Within PET-MAD-S 1.6 (machine-learned potential), rhombohedral PtPdH₆ (space group R3̄) is found to have an incompressibility of 45 GPa.
Within PET-OMat-S (machine-learned potential), tetragonal Ru₃Nb₂Hf (space group P4/mmm) (remark: doubtful: the cell is unstable against strain in DFT) is found to have an incompressibility of 214 GPa.
Within HSE06, tetragonal AgZnZr (space group P4/nmm) is found to have an incompressibility of 96 GPa.
Within PBEsol0, CuAgBi2O4 (space group C2/m) is found to have an incompressibility of 56 GPa.
rhombohedral Zn₂HgMg₂Se₅ (space group R3m) was studied in PBEsol, where its incompressibility equals 54 GPa.
Within MACE-MPA-0 (machine-learned potential), trigonal Al₃Co₂ (space group P3̄m1) is found to have an incompressibility of 136 GPa.
Within PBEsol, ScInN2 (space group C2/m) is found to have an incompressibility of 194 GPa.
TiIr (space group Cmcm) was studied in MACE-MPA-0 (machine-learned potential), where its incompressibility equals 231 GPa.